Computed values

DFT-PBEsol run on cubic Co4N (Pm-3m, no. 221), +0.8% biaxial strain parallel to (001) finished: lowest optical phonon frequency at Γ (imaginary shown as negative) = 99.87 1/cm
PET-OMat-S (machine-learned potential) run on cubic HfPtCu4 (F-43m, no. 216) finished: lowest optical phonon frequency at Γ (imaginary shown as negative) = 95.27 1/cm